Simulation summary

intermetallic Y5In3 (space group No. 65) by r2SCAN meta-GGA -> resistivity times mean free path along worst axis 64.6 ×10⁻¹⁶ Ω m²
bismuth vanadium oxide (BiVO4) (space group No. 63) by HSE06 hybrid DFT -> calculated least direct gap 3.39 eV, calculated band gap with spin-orbit coupling 2.89 eV, calculated least direct gap with spin-orbit coupling 2.93 eV
strontium rhodium tin arsenide (Sr2Rh4Sn3As) (space group No. 115) by r2SCAN meta-GGA -> absorption of a small sphere in water (400 to 700 nm) 27 μm²/μm³, absorption of a small sphere in water (700 to 1350 nm) 5.5 μm²/μm³
Sr2SnGe3 (space group Pnma), 119Sn Mössbauer spectrum by r2SCAN meta-GGA -> isomer shift against CaSnO3 or SnO2 (Sn) 2.14 mm/s, quadrupole splitting (Sn) 0.26 mm/s, field gradient Vzz (Sn) -2.75 ×10²¹ V/m², field gradient's asymmetry (Sn) 0.91
intermetallic BaPd2Pt (space group No. 166) by r2SCAN meta-GGA -> unscreened plasma energy of free electrons 1.87 eV, least unscreened plasma energy over polarisations 1.81 eV, lowest plasmon 21.59 eV, sunlight absorbed by an opaque piece 45 %, daylight through a 10 nm film 23 %, width of hyperbolic range 0.00 eV
barium iridium bismuth nitride (Ba2IrBiN) (space group No. 123) by r²SCAN+rVV10 -> absorption of a small sphere in water (400 to 700 nm) 20 μm²/μm³, absorption of a small sphere in water (700 to 1350 nm) 4.9 μm²/μm³
intermetallic WPd2Cu (space group No. 123) by r2SCAN meta-GGA -> elastic constant (C11) 389 GPa, elastic constant (C12) 98.8 GPa, elastic constant (C13) 175 GPa, elastic constant (C33) 264 GPa, elastic constant (C44) 121 GPa, elastic constant (C66) 58.1 GPa
iron aluminum germanide (Fe7Al4Ge6) (space group No. 229) by r2SCAN meta-GGA -> nearest neighbours (Fe–Ge) 2.33 Å, nearest neighbours (Fe–Al) 2.72 Å
calcium aluminum nitride (Ca3AlN3) (space group No. 64) by r2SCAN meta-GGA -> bulk modulus 108 GPa
intermetallic CaYPt2 (space group No. 38) by r2SCAN meta-GGA -> unscreened plasma energy of free electrons 4.25 eV, least unscreened plasma energy over polarisations 3.37 eV, lowest plasmon 10.35 eV, sunlight absorbed by an opaque piece 49 %, daylight through a 10 nm film 24 %, width of hyperbolic range 0.00 eV
rubidium barium cerium oxide (Rb3Ba2CeO6) (space group No. 12) by r2SCAN meta-GGA -> nearest neighbours (Ce–O) 2.27 Å, nearest neighbours (Ba–O) 2.67 Å, nearest neighbours (Rb–O) 2.87 Å
C28H26N4O4 (space group No. 2) by r²SCAN+rVV10 -> mean Bader basin volume (C) 10.3 Å³, mean Bader basin volume (H) 6.0 Å³, mean Bader basin volume (O) 17.7 Å³, mean Bader basin volume (N) 14.9 Å³
C12H8N2O4Pd (space group No. 14) by r²SCAN + SOC -> valence spin splitting 0.00 meV, valence spin splitting coefficient α 0.00 eV Å, conduction spin splitting 0.00 meV, conduction spin splitting coefficient α 0.00 eV Å
manganese vanadium sulfide (MnV3S6) (space group No. 182) by r2SCAN meta-GGA -> nearest neighbours (V–S) 2.37 Å, nearest neighbours (Mn–S) 2.49 Å
lanthanum iridium germanide (La4IrGe) (space group No. 11) by r2SCAN meta-GGA -> mean Bader basin volume (La) 28.1 Å³, mean Bader basin volume (Ir) 35.6 Å³, mean Bader basin volume (Ge) 37.0 Å³
α-FeP4 (space group P21/c) by r2SCAN meta-GGA -> electron mass (along b) 0.56 m_e, electron mass (at 33° from the normal to the ab plane) 0.75 m_e, electron mass (at 33° from a) 1.7 m_e